| crystal | space group | theory | result |
|---|---|---|---|
| orthorhombic CuRhGe2 | Pmc2_1 | r2SCAN meta-GGA | CIELAB lightness 79; redness (a*) 0.00; CIELAB b* 1; C* value in CIELAB color space 1 |
| trigonal V2CrSr3O9 | P-3m1 | r2SCAN+U | unscreened Drude plasma frequency ħω_p 2.09 eV; lowest bulk plasmon energy 0.98 eV; transparency window width above the plasmon energy 1.17 eV; percentage of solar radiation absorbed by an opaque slab 76 %; visible transmittance T_vis at a film thickness of 10 nm 60 %; interband ε2 averaged over 800–2500 nm 1.5 |
| monoclinic Pd3CuF9 | Cc | r2SCAN+U | first-neighbor distance r(Cu–F) 1.89 Å; first-neighbor distance r(Pd–F) 1.89 Å |
| orthorhombic CuAcCe2N4 | Cmcm | r2SCAN meta-GGA | VB1–VB2 splitting 0.00 eV |
| tetragonal Pd2BiLiO4 | P4/nmm | r2SCAN meta-GGA | mh* (ab plane) 1.1 m_0; effective mass of holes in the c direction 0.64 m_0 |
| trigonal MnSmCsBr6 | P312 | r2SCAN+U+rVV10 | Mn local moment (4f moments not included) 4.57 μB |
| tetragonal CoMn2CrN | P4/mmm | r2SCAN meta-GGA | reflectivity (450 nm) 44 %; reflectivity (550 nm) 52 %; reflectivity (633 nm) 48 %; reflectivity (650 nm) 48 % |
| monoclinic MnCu2BaBr8 | C2/m | HSE06 hybrid DFT | computed bandgap 1.0 eV |